| crystal | symmetry | system | theory | remark | energy of adsorption per oxygen atom from 1/2 O2, negative when bound, neglecting zero-point vibrations [eV] |
|---|---|---|---|---|---|
| Al3Sc | Pm-3m | isolated 0.72 nm thick (110) slab, 5 atomic layers, both faces Al-terminated, with 4.2 O atoms/nm² adsorbed in an ordered layer on the top face | PBEsol on rescaled r2SCAN geometries | not checked against measurements | -4.33 |
| CoSi2 | Fm-3m | free-standing 1.23 nm thick (111) film, 12 atomic layers, both faces Si-terminated and cut 0.77 Å above the next Co layer, with 8.2 O atoms/nm² adsorbed in an ordered layer on the top face | PBEsol on rescaled r2SCAN geometries | not checked against measurements | -2.55 |
| Rh | Fm-3m | free-standing 1.21 nm thick (110) film, 9 atomic layers, with 9.8 O atoms/nm² adsorbed in an ordered layer on the top face | PBEsol on rescaled r2SCAN geometries | not checked against measurements | -1.84 |
| NiSi | Pnma | isolated 0.77 nm thick (100) slab, 12 atomic layers, both faces Si-terminated and cut 0.87 Å above the next Ni layer, with 5.4 O atoms/nm² adsorbed in an ordered layer on the top face | PBEsol on rescaled r2SCAN geometries | not checked against measurements | -3.14 |
| Ru | P6_3/mmc | isolated 2.99 nm thick (0001) slab, 14 atomic layers, with 7.9 O atoms/nm² adsorbed in an ordered layer on the top face | r2SCAN meta-GGA | not checked against measurements | -2.84 |
| NiAl | Pm-3m | isolated 0.72 nm thick (100) slab, 5 atomic layers, both faces Al-terminated, with 6.1 O atoms/nm² adsorbed in an ordered layer on the top face | RPBE on rescaled r2SCAN geometries | not checked against measurements | -3.56 |
| Cu | Fm-3m | free-standing 1.86 nm thick (111) film, 9 atomic layers, with 9 O atoms/nm² adsorbed in an ordered layer on the top face | RPBE on rescaled r2SCAN geometries | not checked against measurements | -0.74 |